When an isolated Cu adatom on Cu(111) with 0.25 ML of Zr substituted into the surface layer is calculated with r2SCAN+rVV10 (remark: not checked against measurements; the added element's arrangement is assumed), the hopping diffusion barrier in the easiest direction is 0.728 eV and the barrier for exchange with a surface atom is 0.775 eV. When a single W adatom on W(110) under 1.5% biaxial compressive strain is calculated with RPBE (remark: not checked against measurements), the hopping diffusion barrier in the easiest direction is 0.906 eV.